Simulation summary

crystal  space group  case  functional  energy in LDA above the mixture of its competing phases [meV per atom]
monoclinic ThZrO<sub>4</sub>  No. 15  compare: mixture  LDA against the same mixture  62
tetragonal CsRb<sub>2</sub>HfF<sub>7</sub>  No. 127  compare: mixture  LDA against the same mixture  25
marcasite lithium superoxide  -  compare: mixture  LDA against the same mixture  -12
half-Heusler ScPtSb  -  compare: mixture  LDA against the same mixture  -234
BaBiAlS4  P21/c  compare: mixture  LDA against the same mixture  45
monoclinic Ba<sub>2</sub>Pt<sub>3</sub>O<sub>8</sub>  No. 12  compare: mixture  LDA against the same mixture  41
Os2TiGa  Fm-3m  compare: mixture  LDA against the same mixture  63
rhombohedral ordered WTe<sub>1.5</sub>Se<sub>0.5</sub>  No. 160  compare: mixture  LDA against the same mixture  27
orthorhombic WCoP  No. 62  compare: mixture  LDA against the same mixture  -60
rhombohedral HgTi<sub>4</sub>TaF<sub>4</sub>  No. 160  compare: mixture  LDA against the same mixture  71
cubic potassium hexahydridosilicate  -  compare: mixture  LDA against the same mixture  -111
hexagonal BaHgSn  No. 194  compare: mixture  LDA against the same mixture  -11
SrCaF4  P4/mmm  compare: mixture  LDA against the same mixture  16
orthorhombic ordered PtSn<sub>0.5</sub>Si<sub>0.5</sub>  No. 31  compare: mixture  LDA against the same mixture  44
AlB2-type tantalum diboride  No. 191  compare: mixture  LDA against the same mixture  29
tetragonal HoNiSb<sub>2</sub>  No. 129  compare: mixture  LDA against the same mixture  8
rhombohedral CaNb<sub>2</sub>N<sub>2</sub>  No. 166  compare: mixture  LDA against the same mixture  45
KCN  R3m  compare: mixture  LDA against the same mixture  298
triclinic Na<sub>3</sub>BiCdO<sub>5</sub>  No. 2  compare: mixture  LDA against the same mixture  -2
hexagonal SrCoOSe  No. 186  compare: mixture  LDA against the same mixture  77
cubic Rh<sub>2</sub>CuSi  No. 225  compare: mixture  LDA against the same mixture  -1
Sr(OH)F·H2O  Pmc21  compare: mixture  LDA against the same mixture  21
LiMgFeH7  Pmn21  compare: mixture  LDA against the same mixture  -38
tetragonal UOI  No. 129  compare: mixture  LDA against the same mixture  54